Calculated properties

rhombohedral BiPb6TlCs8O12 in R3 by hybrid DFT (HSE06) → net spin moment 0.00 Bohr magnetons per atom
trigonal CrYTeO6 in P-31c by r2SCAN+U → net spin moment 0.00 Bohr magnetons per atom
hexagonal TiLi2O2 in P6_3/mmc by DFT (r2SCAN) → net spin moment 0.00 Bohr magnetons per atom
Ag2ZnGeTe4 in I-4 by HSE06+D3 → net spin moment 0.00 Bohr magnetons per atom
tetragonal Ag10Sr3S2F4 in I4/mmm by DFT (r2SCAN) → net spin moment 0.00 Bohr magnetons per atom
hexagonal MoTa2C3 in P6_3/mmc by DFT (r2SCAN) → net spin moment 0.00 Bohr magnetons per atom
Ag2CdSnSe4 in I-4 by DFT (r2SCAN) → net spin moment 0.00 Bohr magnetons per atom
rhombohedral NiFe3BaP12 in R-3 by DFT (r2SCAN) → net spin moment 0.00 Bohr magnetons per atom
orthorhombic SnPd3O8 in Pmn2_1 by DFT (r2SCAN) → net spin moment 0.00 Bohr magnetons per atom
tetragonal Pt5Ru in P4/mmm by DFT (r2SCAN) → net spin moment 0.00 Bohr magnetons per atom
MgAl3ON3 in Pmn21 by DFT (r2SCAN) → net spin moment 0.00 Bohr magnetons per atom
tetragonal BiLaS in P4/nmm by DFT (r2SCAN) → net spin moment 0.00 Bohr magnetons per atom